Relaxed structures from a DFT study of these cases:
- an O vacancy with added 2 H near the interface of HfO2/SiO2 on Si0.75Ge0.25(001) strained to Si
- an O vacancy near the interface of HfO2/SiO2 on Si0.75Ge0.25(001) strained to Si

They can include metastable forms and reference structures, such as a clean host or a free molecule. Learned potentials proposed many of the starting structures, and made any amorphous part.

A periodic cell (Ge22H6Hf33O129Si100), relaxed in r2SCAN:
290
Lattice="10.8885 0 0 0 10.8885 0 1.0626 -0.3853 38.1647" pbc="T T T"
O 2.83 2.766 0.082
O 8.297 8.139 0.129
Si 4.037 3.861 0.228
Si 9.465 9.271 0.204
Si 1.581 1.749 0.329
Si 1.985 7.057 0.297
Si 4.052 9.392 0.284
Si 7.193 6.982 0.403
Si 7.489 1.803 0.49
Si 9.126 3.575 0.487
Ge 2.809 0.057 1.548
Si 0.228 8.136 1.504
Si 8.499 0.052 1.637
Si 5.661 2.772 1.613
Si 3.055 5.505 1.641
Ge 5.572 8.18 1.628
Ge 8.286 5.391 1.738
Ge 0.051 2.756 1.762
Si 4.275 1.375 2.943
Ge 1.539 4.211 2.997
Si 9.79 6.791 2.967
Si 1.5 9.522 2.975
Ge 7.001 9.614 2.969
Si 6.897 4.092 3.138
Si 4.318 6.808 3.11
Si 9.748 1.297 3.173
Si 5.593 0.039 4.375
Ge 2.909 2.735 4.36
Si 8.327 2.713 4.429
Si 0.182 5.506 4.436
Si 2.893 8.198 4.372
Ge 8.38 8.16 4.35
Si 0.234 -0.042 4.47
Si 5.629 5.473 4.516
Si 1.562 1.368 5.807
Si 6.955 1.367 5.755
Si 4.234 4.106 5.786
Si 9.713 4.096 5.782
Si 7.018 6.832 5.827
Si 1.546 6.851 5.758
Si 4.264 9.547 5.772
Si 9.714 9.526 5.776
Ge 8.324 0.001 7.146
Ge 5.588 2.717 7.141
Si 2.939 0.04 7.166
Si 11.071 2.732 7.166
Ge 2.88 5.475 7.169
Si 8.386 5.474 7.171
Si 5.631 8.192 7.173
Ge 11.049 8.155 7.162
Si 9.706 1.368 8.531
Ge 6.971 4.12 8.538
Ge 1.546 9.562 8.547
Si 4.265 1.372 8.58
Si 1.516 4.1 8.561
Si 4.289 6.815 8.551
Si 9.701 6.813 8.586
Si 6.972 9.537 8.578
Si 5.635 0.027 9.945
Si 11.01 -0.002 9.912
Si 2.925 2.779 9.91
Si 5.604 5.463 9.949
Si 11.068 5.47 9.94
Si 8.34 8.183 9.944
Ge 8.319 2.696 9.95
Ge 2.934 8.166 9.967
Si 1.533 1.374 11.142
Si 9.664 4.14 11.252
Si 1.534 6.804 11.349
Si 6.961 6.828 11.285
Si 4.32 9.559 11.316
Si 6.946 1.345 11.397
Si 4.28 4.107 11.365
Si 9.673 9.542 11.357
Ge 11.041 2.708 12.484
Ge 2.873 0.056 12.574
Si 2.954 5.52 12.721
Ge 8.292 5.461 12.693
Ge 5.671 8.195 12.745
Si 11.068 8.182 12.707
Si 8.293 -0.021 12.775
Si 5.606 2.719 12.789
Ge 1.545 4.04 13.9
Si 9.725 1.39 13.95
Si 1.555 9.575 14.012
Si 4.228 1.3 14.1
Si 9.711 6.828 14.068
Si 6.942 4.099 14.177
Si 4.228 6.915 14.175
Ge 7.024 9.523 14.357
Si 10.899 5.201 15.222
Si 11.251 0.239 15.285
Si 2.564 2.434 15.269
Si 8.688 2.971 15.307
Si 3.26 8.736 15.403
Si 5.037 10.403 15.416
Si 5.821 5.77 15.46
Si 8.249 7.824 15.629
O 1.467 1.344 15.824
O 9.792 4.101 15.799
O 7.045 6.76 15.917
H 0.788 5.815 16.319
H 10.614 10.521 16.484
O 8.197 2.169 16.65
O 3.048 3.25 16.588
H 5.283 -0.052 16.823
O 5.093 5.407 16.877
O 2.639 8.481 16.916
O 8.939 8.073 17.107
O 6.487 3.541 18.009
Si 7.873 2.709 18.143
Si 2.601 3.335 18.138
O 1.081 3.944 18.25
O 10.086 5.915 18.154
Si 5.319 4.631 18.268
Si 9.838 7.508 18.345
O 11.248 8.297 18.333
Si 1.942 8.668 18.374
O 9.232 3.476 18.638
O 2.702 1.862 18.77
O 3.84 4.18 18.793
Si 10.518 4.483 18.804
O 2.12 10.196 18.884
O 7.467 1.507 19.122
H 2.628 7.758 19.299
O 5.96 5.545 19.445
Si 2.126 0.698 19.711
O 9.048 7.744 19.773
O 0.597 1.159 20.041
O 6.666 10.077 20.139
Si 7.537 0.551 20.411
O 10.736 4.729 20.377
O 9.128 0.243 20.604
Si 6.4 5.174 20.962
O 2.974 0.568 21.076
Si 10.409 0.995 21.209
O 7.845 4.518 21.241
Si 9.225 7.982 21.371
Hf 6.019 8.798 21.471
O 5.3 4.144 21.601
O 6.399 6.652 21.657
O 10.402 8.938 21.733
O 7.079 1.216 21.802
O 3.274 5.749 21.825
O 10.066 2.398 22.033
Hf 9.733 4.444 21.986
O 4.168 8.227 22.045
O 9.341 6.569 22.223
O 7.883 8.563 22.196
O 2.867 3.135 22.344
O 1.573 7.689 22.307
Si 3.907 4.356 22.36
O 11.045 0.258 22.509
Si 3.036 7.176 22.53
O 5.416 10.27 22.741
Hf 3.171 1.027 22.981
O 11.306 4.801 23.303
Hf 0.71 9.22 23.289
Hf 7.603 6.626 23.478
O 2.599 9.941 23.463
Hf 6.596 0.847 23.695
O 4.927 1.96 23.755
O 1.597 1.803 23.898
O 3.857 4.598 24.015
O 6.488 5.004 23.977
Hf 10.448 1.528 24.115
O 8.876 4.855 24.102
O 8.424 1.982 24.152
O 3.366 7.2 24.206
O 5.902 7.609 24.192
Hf 1.861 3.819 24.334
Hf 4.46 9.183 24.285
O 11.476 7.815 24.819
Hf 10.444 6.019 24.892
O 8.744 7.439 24.94
O 10.646 10.593 24.898
Hf 5.059 5.92 25.143
O 6.233 10.143 25.055
O 3.73 0.338 25.215
Hf 7.52 3.601 25.17
O 11.01 3.066 25.418
O 1.395 5.471 25.626
O 6.605 1.665 25.709
Hf 4.563 2.196 25.893
O 2.733 2.998 26.057
O 5.607 4.008 26.087
Hf 2.172 7.307 26.169
O 3.731 8.766 26.188
O 6.712 6.266 26.484
O 3.775 6.015 26.666
O 8.615 9.756 26.681
O 9.8 5.983 26.765
Hf 6.832 -0.255 26.919
Hf 8.312 7.575 26.938
O 1.467 0.765 27.007
O 1.294 9.109 27.026
Hf 10.533 10.409 26.95
O 8.01 3.749 27.064
Hf 3.032 10.464 27.061
O 9.934 1.441 27.193
Hf 0.948 2.703 27.314
O 4.708 0.873 27.512
O 6.504 8.806 27.717
Hf 6.521 4.904 28.049
O 1.957 6.892 28.228
O 9.987 7.933 28.175
O 7.278 1.121 28.354
O 10.401 3.903 28.36
Hf 8.887 2.485 28.537
O 2.251 3.776 28.475
O 4.916 3.649 28.599
Hf 3.389 5.457 28.649
O 8.034 6.162 28.704
Hf 9.965 5.843 28.909
O 5.234 6.373 29.007
O 2.781 9.711 29.023
O 10.629 10.321 29.033
Hf 0.845 8.5 29.136
Hf 5.608 1.866 29.365
O 0.929 1.855 29.504
Hf 5.77 8.315 29.546
O 7.306 3.458 29.561
O 5.419 10.475 29.822
O 3.735 1.496 30.05
O 11.077 6.926 30.271
O 9.285 1.871 30.432
Hf 2.361 2.956 30.357
O 2.912 5.099 30.535
O 7.385 8.189 30.523
Hf 10.905 0.478 30.743
Hf 3.614 10.352 30.678
O 9.54 4.658 30.89
O 4.406 8.458 31.045
O 0.926 9.35 31.045
O 5.853 2.496 31.396
Hf 7.933 3.233 31.552
O 1.951 0.846 31.756
O 1.056 3.678 31.807
Si 10.577 4.494 32.11
Si 7.712 8.39 32.093
O 3.501 3.367 32.227
O 7.073 4.918 32.224
Hf 11.165 7.858 32.3
O 9.882 0.079 32.433
O 2.392 7.202 32.416
O 9.172 7.828 32.358
O 7.463 9.938 32.463
Hf 2.514 5.173 32.613
Si 4.833 2.591 32.671
O 7.806 1.692 32.781
O 11.234 5.802 32.779
O 6.498 7.578 32.908
O 3.214 9.826 32.856
O 4.264 1.106 33.04
Si 8.408 0.232 33.075
Si 2.75 0.465 33.145
O 4.72 5.931 33.09
Hf 4.052 7.939 33.117
O 9.75 3.576 33.206
Si 6.37 5.925 33.239
O 5.436 3.313 34.004
O 11.191 8.712 34.09
O 1.919 0.77 34.459
O 2.435 5.176 34.575
O 8.257 0.05 34.699
O 7.177 5.824 34.654
Si 9.969 3.422 34.869
O 3.411 7.588 34.972
O 11.497 2.874 35.205
O 8.777 2.493 35.407
O 9.629 4.901 35.41
O 9.25 7.456 35.393
O 3.478 2.531 35.478
Si 5.105 2.786 35.53
Si 10.749 8.124 35.52
Si 1.945 1.951 35.581
Si 8.48 6.047 35.611
Si 2.431 6.427 35.597
Si 7.795 1.225 35.706
O 6.182 1.551 35.658
O 11.812 6.959 35.875
O 5.436 3.776 36.785
O 10.806 9.196 36.771
O 1.845 1.261 37.042
O 2.834 5.851 37.067
O 7.864 5.969 37.111
O 8.112 0.762 37.211
H 5.765 9.582 37.242
H 10.685 3.625 37.333
O 3.998 7.91 37.973

A periodic cell (Ge22H6Hf33O129Si100), relaxed in r2SCAN:
290
Lattice="10.8885 0 0 0 10.8885 0 1.0626 -0.3853 38.1647" pbc="T T T"
O 2.829 2.717 0.087
Si 4.029 3.821 0.234
O 8.296 8.091 0.15
Si 9.46 9.227 0.22
Si 1.572 1.708 0.321
Si 1.977 7.01 0.289
Si 4.049 9.344 0.294
Si 7.19 6.934 0.414
Si 7.483 1.759 0.477
Si 9.12 3.529 0.491
Ge 2.798 0.009 1.549
Si 0.225 8.084 1.511
Si 8.485 0.006 1.64
Si 5.656 2.721 1.613
Si 3.041 5.457 1.645
Ge 5.565 8.128 1.64
Ge 8.279 5.338 1.749
Ge 10.932 2.704 1.765
Si 4.27 1.322 2.946
Ge 1.532 4.156 3.004
Si 9.787 6.736 2.975
Si 1.497 9.467 2.984
Ge 6.995 9.563 2.978
Si 6.892 4.034 3.146
Si 4.31 6.753 3.118
Si 9.74 1.244 3.178
Si 5.586 -0.017 4.385
Ge 2.904 2.679 4.366
Si 8.321 2.655 4.441
Si 0.176 5.447 4.447
Si 2.888 8.141 4.385
Ge 8.376 8.104 4.357
Si 5.62 5.415 4.523
Si 0.225 10.79 4.477
Si 1.558 1.308 5.815
Si 6.95 1.306 5.767
Si 4.229 4.045 5.796
Si 9.71 4.036 5.795
Si 1.543 6.787 5.771
Si 7.014 6.772 5.834
Si 4.261 9.488 5.785
Si 9.709 9.465 5.786
Ge 8.318 -0.065 7.161
Si 2.934 -0.021 7.178
Ge 5.582 2.655 7.153
Si 11.068 2.669 7.18
Ge 2.875 5.408 7.184
Si 8.381 5.413 7.182
Si 5.629 8.129 7.186
Ge 11.043 8.092 7.173
Si 9.706 1.3 8.544
Ge 6.969 4.055 8.549
Si 4.262 1.307 8.595
Si 1.516 4.029 8.583
Si 4.287 6.747 8.564
Si 9.698 6.747 8.601
Ge 1.544 9.496 8.558
Si 6.971 9.468 8.599
Si 11.01 -0.072 9.928
Si 2.923 2.703 9.938
Si 5.629 -0.041 9.962
Ge 8.316 2.627 9.959
Si 5.602 5.394 9.964
Si 11.066 5.403 9.956
Ge 2.932 8.098 9.977
Si 8.341 8.113 9.969
Si 1.536 1.287 11.175
Si 9.663 4.064 11.261
Si 6.958 6.753 11.305
Si 4.314 9.487 11.332
Si 6.946 1.275 11.41
Si 4.284 4.036 11.387
Si 1.536 6.738 11.364
Si 9.681 9.472 11.382
Ge 11.04 2.633 12.496
Ge 2.869 -0.041 12.621
Ge 8.29 5.375 12.705
Si 2.954 5.453 12.736
Si 11.079 8.111 12.737
Si 8.293 -0.09 12.79
Si 5.61 2.641 12.811
Ge 5.666 8.128 12.76
Ge 1.548 3.965 13.906
Si 9.727 1.317 13.967
Si 4.233 1.218 14.125
Si 9.711 6.745 14.07
Si 1.563 9.477 14.091
Si 6.952 4.013 14.202
Si 4.232 6.843 14.197
Ge 7.023 9.451 14.367
Si 10.907 5.128 15.228
Si 11.249 0.175 15.315
Si 2.57 2.364 15.279
Si 8.704 2.891 15.341
Si 5.829 5.69 15.463
Si 3.294 8.646 15.484
Si 5.054 10.334 15.458
Si 8.248 7.746 15.618
O 1.471 1.281 15.842
O 9.807 4.031 15.816
O 7.051 6.681 15.925
H 0.81 5.748 16.314
H 10.61 10.483 16.527
O 3.059 3.189 16.588
O 8.25 2.088 16.696
H 5.315 -0.115 16.859
O 5.078 5.329 16.865
O 8.955 8.011 17.085
O 2.74 8.37 17.06
O 6.554 3.521 17.979
Si 2.643 3.254 18.146
O 10.13 5.866 18.148
Si 7.918 2.668 18.177
O 1.135 3.892 18.288
Si 5.364 4.579 18.263
Si 9.83 7.448 18.333
O 11.249 8.257 18.306
Si 1.906 8.646 18.405
O 2.726 1.756 18.736
O 9.289 3.425 18.662
O 3.902 4.07 18.798
Si 10.565 4.441 18.827
O 2.171 10.082 19.043
O 7.469 1.51 19.187
O 6.002 5.54 19.392
H 2.405 7.577 19.467
O 9.076 7.728 19.75
Si 2.166 0.667 19.774
O 0.629 1.121 20.043
O 6.706 10.065 20.205
O 10.778 4.74 20.387
Si 7.562 0.536 20.467
O 9.158 0.238 20.612
O 4.292 8.178 20.848
Si 6.449 5.232 20.924
O 3.006 0.607 21.132
Si 2.997 7.323 21.138
Si 10.435 0.993 21.217
O 7.867 4.512 21.195
O 3.172 5.737 21.215
Si 9.278 8 21.346
O 5.291 4.27 21.561
O 6.501 6.714 21.586
Hf 6.016 8.851 21.567
O 10.548 8.858 21.654
O 7.094 1.173 21.865
O 10.102 2.408 22.02
Hf 9.735 4.463 21.987
Si 3.82 4.53 22.132
O 1.91 7.917 22.062
O 9.369 6.577 22.19
O 7.985 8.619 22.174
O 2.886 3.232 22.295
O 11.045 0.243 22.514
O 5.242 10.295 22.804
Hf 3.257 1.099 23.038
Hf 0.84 9.236 23.22
O 11.325 4.871 23.271
Hf 7.641 6.736 23.441
O 2.666 10.025 23.544
O 3.73 4.999 23.72
Hf 6.559 0.879 23.758
O 1.621 1.879 23.842
O 4.956 2.058 23.8
O 6.493 5.15 23.888
O 5.884 7.779 23.928
Hf 10.475 1.579 24.104
O 8.416 2.025 24.142
O 8.894 4.896 24.081
Hf 1.921 3.91 24.26
O 3.476 7.49 24.517
Hf 4.426 9.309 24.524
O 11.537 7.841 24.688
O 10.706 -0.232 24.886
Hf 10.469 6.063 24.881
O 8.785 7.499 24.922
Hf 5.002 6.074 25
Hf 7.491 3.674 25.064
O 6.308 10.167 25.086
O 3.777 0.434 25.344
O 11.042 3.154 25.362
O 1.42 5.546 25.624
O 6.6 1.714 25.758
O 5.593 4.132 25.893
O 2.781 3.109 25.971
Hf 4.627 2.314 26.149
Hf 2.232 7.39 26.125
O 6.676 6.387 26.387
O 3.841 8.895 26.493
O 3.81 6.012 26.659
O 8.66 9.797 26.682
O 9.833 6.061 26.759
Hf 8.323 7.626 26.917
Hf 10.557 10.517 26.92
Hf 6.852 -0.238 26.962
O 1.482 0.883 27.02
O 7.988 3.809 26.976
O 1.278 9.175 27.019
O 9.949 1.554 27.142
Hf 0.955 2.811 27.246
Hf 3.039 10.556 27.202
O 4.818 0.763 27.608
O 6.584 8.812 27.765
Hf 6.465 4.939 27.872
O 5.038 3.334 28.173
O 9.934 7.951 28.248
O 10.414 3.981 28.337
O 1.979 7.003 28.261
O 7.379 1.107 28.381
O 2.316 3.806 28.442
Hf 8.888 2.57 28.5
Hf 3.297 5.575 28.619
O 7.976 6.162 28.618
Hf 9.913 5.894 28.919
O 5.209 6.309 28.988
O 10.608 10.391 29.006
O 2.696 9.806 29.133
Hf 11.675 8.557 29.152
Hf 5.685 1.806 29.364
O 0.921 1.916 29.502
O 7.259 3.488 29.518
Hf 5.782 8.258 29.539
O 5.48 10.454 29.867
O 3.768 1.517 30.03
Hf 2.377 2.963 30.336
O 11.079 6.93 30.279
O 9.275 1.947 30.401
O 2.985 5.068 30.526
O 7.363 8.1 30.56
Hf 10.886 0.531 30.723
Hf 3.68 10.381 30.716
O 9.502 4.701 30.882
O 4.405 8.441 31.027
O 11.674 9.375 31.064
O 5.812 2.575 31.376
Hf 7.896 3.275 31.513
O 1.953 0.851 31.739
O 1.036 3.718 31.749
Si 10.552 4.508 32.089
Si 7.688 8.388 32.115
O 7.074 4.958 32.232
O 3.442 3.345 32.271
Hf 11.13 7.864 32.307
O 9.861 0.161 32.421
O 2.37 7.207 32.397
O 9.143 7.826 32.404
O 7.46 9.955 32.409
Hf 2.481 5.175 32.587
O 7.749 1.716 32.732
Si 4.809 2.605 32.665
O 11.209 5.803 32.785
O 3.207 9.827 32.848
Si 8.376 0.268 33.034
O 4.271 1.092 32.997
O 6.473 7.608 32.96
Si 2.742 0.47 33.129
O 4.71 5.933 33.088
Hf 4.033 7.93 33.109
O 9.749 3.568 33.184
Si 6.356 5.943 33.256
O 5.418 3.309 34.007
O 11.177 8.709 34.108
O 1.921 0.767 34.449
O 2.425 5.166 34.552
O 8.215 0.06 34.656
O 7.156 5.821 34.673
Si 9.96 3.412 34.845
O 3.393 7.578 34.967
O 11.485 2.861 35.199
O 8.766 2.484 35.387
O 9.62 4.887 35.398
O 9.239 7.441 35.416
O 3.466 2.524 35.483
Si 5.091 2.782 35.531
Si 10.74 8.105 35.529
Si 1.935 1.943 35.575
Si 8.471 6.028 35.617
Si 2.421 6.408 35.584
Si 7.781 1.22 35.689
O 6.169 1.549 35.663
O 11.803 6.937 35.877
O 5.42 3.761 36.797
O 10.8 9.165 36.793
O 1.834 1.242 37.035
O 2.826 5.82 37.053
O 7.865 5.926 37.122
O 8.115 0.739 37.188
H 10.678 3.587 37.338
H 5.769 9.536 37.257
O 3.998 7.862 37.98

A periodic cell (Ge22H6Hf33O129Si100, charge +2), relaxed in r2SCAN:
290
Lattice="10.8885 0 0 0 10.8885 0 1.0626 -0.3853 38.1647" pbc="T T T"
O 2.828 2.782 0.134
Si 4.035 3.878 0.208
O 8.299 8.152 0.18
Si 9.465 9.285 0.182
Si 1.574 1.767 0.313
Si 1.984 7.063 0.267
Si 4.056 9.41 0.264
Si 7.195 6.988 0.384
Si 7.489 1.815 0.461
Si 9.131 3.59 0.465
Si 0.234 8.151 1.501
Ge 2.809 0.069 1.554
Si 8.498 0.07 1.635
Si 5.667 2.788 1.611
Si 3.051 5.52 1.643
Ge 5.572 8.196 1.632
Ge 8.29 5.393 1.745
Ge 10.93 2.772 1.774
Si 4.277 1.391 2.926
Si 9.793 6.804 2.945
Ge 1.537 4.226 2.984
Si 1.496 9.535 2.972
Ge 7.001 9.631 2.955
Si 6.894 4.104 3.138
Si 4.312 6.824 3.103
Si 9.739 1.312 3.175
Si 5.59 0.054 4.387
Ge 2.909 2.748 4.374
Si 8.32 2.728 4.443
Si 0.171 5.513 4.448
Si 2.888 8.213 4.38
Ge 8.381 8.172 4.36
Si 0.23 -0.028 4.475
Si 5.624 5.489 4.519
Si 1.556 1.381 5.808
Si 6.95 1.378 5.757
Si 4.234 4.122 5.785
Si 9.705 4.108 5.788
Si 7.012 6.845 5.824
Si 1.543 6.859 5.753
Si 9.713 9.538 5.773
Si 4.259 9.561 5.772
Ge 8.318 0.008 7.166
Si 2.933 0.052 7.179
Ge 5.583 2.729 7.164
Si 11.067 2.746 7.182
Ge 2.873 5.483 7.189
Si 8.378 5.487 7.185
Si 5.628 8.207 7.184
Ge 11.043 8.165 7.18
Si 9.7 1.38 8.535
Ge 6.967 4.134 8.546
Si 4.255 1.382 8.59
Si 1.51 4.11 8.575
Si 4.286 6.829 8.553
Si 9.692 6.824 8.594
Si 6.965 9.546 8.59
Ge 1.542 9.574 8.551
Si 11 0.007 9.936
Si 2.917 2.788 9.935
Si 5.628 0.039 9.965
Ge 8.313 2.705 9.98
Si 5.597 5.474 9.976
Si 11.062 5.483 9.96
Ge 2.928 8.177 9.99
Si 8.334 8.192 9.965
Si 1.528 1.378 11.157
Si 9.659 4.153 11.263
Si 6.956 6.838 11.298
Si 4.316 9.566 11.327
Si 6.935 1.354 11.415
Si 4.273 4.114 11.383
Si 1.527 6.817 11.363
Si 9.664 9.55 11.374
Ge 11.035 2.713 12.523
Ge 2.863 0.059 12.613
Si 2.946 5.532 12.742
Ge 8.283 5.466 12.732
Si 11.061 8.191 12.732
Si 8.282 -0.015 12.798
Si 5.599 2.731 12.817
Ge 5.668 8.204 12.781
Ge 1.537 4.059 13.915
Si 9.712 1.391 13.968
Si 1.545 9.577 14.041
Si 4.221 1.309 14.121
Si 9.707 6.835 14.085
Si 6.933 4.105 14.203
Si 4.216 6.927 14.193
Ge 7.016 9.535 14.379
Si 11.233 0.244 15.322
Si 2.55 2.451 15.304
Si 8.68 2.97 15.345
Si 10.897 5.213 15.262
Si 3.248 8.74 15.447
Si 5.806 5.778 15.498
Si 5.033 10.421 15.451
Si 8.249 7.829 15.666
O 1.448 1.359 15.822
O 9.79 4.103 15.793
O 7.04 6.768 15.908
H 0.798 5.828 16.346
H 10.599 10.529 16.518
O 3.034 3.272 16.601
O 8.191 2.162 16.668
H 5.301 -0.031 16.849
O 5.07 5.431 16.898
O 2.635 8.47 16.94
O 8.94 8.083 17.12
O 6.481 3.563 17.966
O 10.078 5.916 18.139
Si 7.856 2.72 18.168
Si 2.588 3.344 18.167
O 1.069 3.954 18.249
Si 5.314 4.639 18.293
O 11.245 8.295 18.328
Si 9.836 7.506 18.373
Si 1.935 8.672 18.413
O 9.223 3.485 18.629
O 2.693 1.859 18.758
O 3.834 4.185 18.804
Si 10.507 4.493 18.826
O 2.114 10.207 18.875
O 7.422 1.529 19.137
H 2.621 7.759 19.33
O 5.968 5.548 19.451
Si 2.122 0.704 19.726
O 9.037 7.741 19.779
O 0.596 1.169 20.041
O 6.659 10.08 20.137
Si 7.527 0.552 20.42
O 10.729 4.752 20.385
O 9.125 0.262 20.567
Si 6.406 5.184 20.978
O 2.978 0.57 21.075
Si 10.398 1.004 21.207
O 7.848 4.519 21.23
Si 9.223 7.992 21.383
Hf 6.015 8.812 21.491
O 5.301 4.153 21.6
O 6.409 6.666 21.657
O 10.412 8.944 21.705
O 7.086 1.212 21.814
O 3.273 5.753 21.821
O 10.059 2.409 22.023
Hf 9.726 4.451 22.007
O 4.164 8.23 22.025
O 9.336 6.579 22.228
O 7.888 8.583 22.205
O 2.872 3.137 22.34
O 1.571 7.694 22.3
Si 3.907 4.362 22.362
O 11.021 0.261 22.506
Si 3.035 7.182 22.526
O 5.4 10.286 22.748
Hf 3.176 1.034 22.99
O 11.307 4.81 23.302
Hf 0.707 9.224 23.283
Hf 7.602 6.644 23.491
O 2.592 9.947 23.459
Hf 6.595 0.853 23.71
O 4.928 1.973 23.763
O 1.592 1.807 23.889
O 3.854 4.606 24.016
O 6.488 5.018 23.975
Hf 10.444 1.531 24.117
O 8.876 4.863 24.098
O 8.422 1.993 24.153
O 3.366 7.21 24.201
O 5.898 7.625 24.185
Hf 1.86 3.824 24.334
Hf 4.451 9.194 24.293
O 11.476 7.819 24.813
Hf 10.445 6.025 24.895
O 8.748 7.45 24.945
O 10.645 10.598 24.897
Hf 5.056 5.93 25.14
O 6.228 10.149 25.06
O 3.725 0.345 25.211
Hf 7.517 3.61 25.171
O 11.008 3.074 25.415
O 1.395 5.476 25.626
O 6.604 1.672 25.717
Hf 4.562 2.208 25.898
O 2.729 3.004 26.056
O 5.604 4.018 26.085
Hf 2.168 7.314 26.166
O 3.727 8.772 26.191
O 6.71 6.273 26.479
O 3.773 6.024 26.665
O 8.612 9.762 26.683
O 9.798 5.985 26.767
Hf 6.83 -0.253 26.924
Hf 8.308 7.583 26.941
Hf 10.529 10.417 26.946
O 1.461 0.773 27.01
O 1.288 9.114 27.023
O 8.006 3.754 27.066
Hf 3.026 10.473 27.058
O 9.93 1.45 27.189
Hf 0.941 2.712 27.307
O 4.701 0.88 27.514
O 6.507 8.804 27.719
Hf 6.515 4.911 28.044
O 1.946 6.892 28.227
O 9.983 7.935 28.178
O 7.274 1.122 28.359
O 10.396 3.906 28.365
Hf 8.881 2.49 28.532
O 2.247 3.778 28.477
O 4.91 3.649 28.593
Hf 3.381 5.462 28.641
O 8.029 6.164 28.705
Hf 9.96 5.848 28.903
O 5.227 6.374 29.007
O 2.774 9.71 29.018
O 10.623 10.325 29.033
Hf 0.841 8.505 29.129
Hf 5.601 1.87 29.356
O 0.923 1.858 29.511
Hf 5.77 8.314 29.542
O 7.296 3.46 29.561
O 5.407 10.465 29.814
O 3.733 1.496 30.062
O 11.068 6.934 30.279
O 9.274 1.873 30.437
Hf 2.357 2.956 30.352
O 2.907 5.106 30.536
O 7.385 8.192 30.527
Hf 10.898 0.482 30.738
Hf 3.605 10.348 30.668
O 9.531 4.657 30.898
O 4.403 8.454 31.049
O 0.93 9.356 31.043
O 5.854 2.49 31.399
Hf 7.927 3.232 31.541
O 1.948 0.851 31.765
O 1.055 3.685 31.808
Si 10.575 4.498 32.109
Si 7.707 8.4 32.094
O 3.499 3.374 32.229
O 7.073 4.917 32.233
Hf 11.157 7.86 32.276
O 9.881 0.081 32.438
O 2.386 7.208 32.421
O 9.166 7.842 32.379
O 7.452 9.948 32.468
Hf 2.509 5.179 32.595
Si 4.829 2.595 32.664
O 7.809 1.707 32.807
O 11.227 5.807 32.783
O 6.495 7.585 32.913
O 3.22 9.833 32.865
Si 8.405 0.239 33.069
Si 2.751 0.469 33.145
O 4.26 1.122 33.075
O 4.717 5.934 33.096
Hf 4.053 7.946 33.1
O 9.758 3.578 33.217
Si 6.365 5.932 33.232
O 5.432 3.322 34.004
O 11.205 8.707 34.089
O 1.923 0.774 34.469
O 2.422 5.173 34.575
O 8.259 0.05 34.702
O 7.173 5.832 34.658
Si 9.97 3.427 34.864
O 3.415 7.595 34.981
O 11.494 2.882 35.232
O 8.788 2.499 35.439
O 9.63 4.901 35.431
O 9.256 7.46 35.42
O 3.478 2.539 35.517
Si 5.103 2.792 35.514
Si 10.759 8.122 35.504
Si 1.944 1.962 35.569
Si 8.482 6.049 35.593
Si 2.433 6.433 35.574
Si 7.796 1.232 35.689
O 6.184 1.567 35.678
O 11.822 6.973 35.915
O 5.431 3.785 36.786
O 10.798 9.205 36.768
O 1.837 1.276 37.05
O 2.844 5.85 37.06
O 7.866 5.976 37.112
O 8.101 0.759 37.211
H 5.767 9.605 37.228
H 10.724 3.675 37.34
O 4.005 7.921 37.989
